crystal; system; theory; remark; result
bare W(110); "tetraisopropoxohafnium adsorbed on a full inhibitor layer of aniline (bound by aniline → C6H6N* + ½ H2; 2.0 per nm²), less one molecule per cell,, 1.48 nm² cell, gas at 10 Pa"; transition-state theory on optB88-vdW//r²SCAN+rVV10; "not checked against measurements; with estimated vibrations"; log10 of the equilibrium fractional coverage by the intact molecule, ignoring reactions (250 °C) 0.0
Sc/Nb co-substituted Pca2₁ HfO2 (Sc on 3.12% of cation sites, Nb on 3.12% of cation sites); fully relaxed, one Hf30ScNbO64 special quasirandom structure (SQS), single-domain, x_1 along the long axis and x_3 along P, with P referenced to fluorite; HSE06; not checked against measurements; "piezoelectric constant d33 -1.6 pm/V; piezoelectric constant d31 -4.5 pm/V; piezoelectric constant d32 -1.5 pm/V; piezoelectric constant d15 -3.8 pm/V; piezoelectric constant d24 5.7 pm/V; piezoelectric constant d33,f of a clamped film (along c) -3.17 pm/V"
(10-10) face of beta-Si3N4 bearing 4.5 NH2 and 4.5 NH species per square nanometre; Hf atom (bonded to 4 Cl, and to 2 N of the surface) of intact adsorbed HfCl4, adsorbed at an areal density of 0.76/nm²; r²SCAN on r²SCAN+rVV10 geometries; -; "Bader charge of Hf (ground state) 2.44 e; Bader charge of Hf (with the core hole, counting its charge) 2.45 e; adsorbate's gain of Bader electrons with the core hole (which overstates the charge transfer) 0.27"
the reaction Ru(acac)2(CO)2* → Ru(acac)2(CO)* + CO* on Ru(0001) precovered with 1.9 acac per nm²; 1.59 nm² cell, acac: acetylacetonate; harmonic transition-state theory on optB88-vdW//rev-vdW-DF2; "the same calculation in rev-vdW-DF2 missed its lab check on clean surfaces' barriers; the saddle has no imaginary mode on a rigid slab; any barrier to entering the layer is left out; may be too fast, as any rise to the separated fragments isn't counted"; log10 of the reaction probability per collision from the gas (300 °C, if the layer doesn't block it) 0.0
Si(100)-(2×1):Cl with Cl–Si–Si–Cl dimers; N atom (bonded to H and 2 C) of intact adsorbed imidazole, adsorbed at an areal density of 0.85/nm²; PBEsol ΔSCF on r²SCAN+rVV10 geometries; "not checked against measurements; a bond of the surface opens; less sure, as electrons probably drifted into a level that the hole pulls down"; core-level N 1s binding-energy shift (relative to N bonded to H and 2 C in gaseous imidazole) 0.53 eV
gaseous InMe3(thf)⁺; doublet, cation of: trimethyl(tetrahydrofuran)indium; ωB97X-D3(BJ); -; "Hirshfeld charge on the In atom 0.65 e; least positive Hirshfeld charge on one methyl ligand -0.08 e; most positive Hirshfeld charge on one methyl ligand 0.18 e; Hirshfeld charge on the tetrahydrofuran ligand 0.32 e; Hirshfeld spin population on the In atom 0.12; lowest Hirshfeld spin population on one methyl ligand 0.04"
the gas-phase dissociative ionization e⁻ + C3F3 → CFCCF⁺ + F + 2 e⁻; parent molecule: trifluoropropargyl radical; PBE0-D3(BJ)//ωB97X-D3(BJ); not checked against measurements; thermochemical threshold energy at 0 K 13.60 eV
gas-phase oxidative addition Ir(MeCp) + H2O → IrH(MeCp)(OH); -; ωB97X-D3(BJ); -; Hirshfeld charge on the Ir in the product 0.15 e